formula; system; functional; remark; ΔE_ads per H2O vs. the bare slab (exothermic if negative) [eV]
T-phase (P42/nmc) HfO2 (001) film with 6 layers of metal ions and vacuum on both sides; indexed on a 3.6 × 3.6 × 5.2 Å cell, with 1 H2O taken up on each face per 25 Å² cell; HSE06 on r²SCAN+rVV10 geometries; "the same calculation in r2SCAN+rVV10 missed its lab check; the film left that phase as it relaxed, and what it became depends on the search"; -1.945